Simulation summary

r²SCAN+rVV10 shifted to the HSE06 gap run on C18H48Ge5 (R3, no. 146) finished: threshold energy for direct absorption of 1 per micrometer = 5.73 eV, calculated absorption onset energy minus bandgap = 0.12 eV, threshold energy for direct absorption of 10 per micrometer = 6.04 eV, linear absorption coefficient (direct transitions, 589 nm) = 0.00 per μm, maximum theoretical PV efficiency for a 0.5-micrometer-thick absorber (direct absorption only) = 0.0 %
DFT-r2SCAN run on Sc3Ag2Sn4 (C2/m, no. 12) finished: CIELAB lightness = 79, CIELAB a* = -1, CIELAB b* (+ yellow, − blue) = 4, chroma (C*ab) = 4
DFT-r2SCAN run on LaMg2Cu2 (C2/m, no. 12) finished: hyperbolic bandwidth = 0.00 eV, mean interband ε″ (800–2500 nm) = 41
DFT-HSE06 run on RbCrP2Se2S5 (C2, no. 5) finished: calculated bandgap energy = 2.81 eV